H migration by the interstitial mechanism in TiB2 (P6/mmm) was studied in PBEsol on rescaled r2SCAN geometries (remark: not checked against measurements), where its migration barrier for diffusion in three dimensions (without zero-point energy) equals 1.59 eV and its migration barrier for diffusion in three dimensions (with zero-point energy from r2SCAN) equals 1.60 eV.

the gas-phase reaction MoO2Br2 + cyclo[OSiH2OSiH2OSiH2OSiH2] → MoO2(OSiH2OSiH2OSiH2OSiH2Br)Br (second reactant: a molecular model of a siloxane ring of four Si; surface modeled: silica) was studied in ωB97X-D3(BJ), where its Mo-Br distance (broken bond, in the product) equals 5.17 Å and its Mo-Br Mayer bond order (broken bond, in the product) equals 0.00.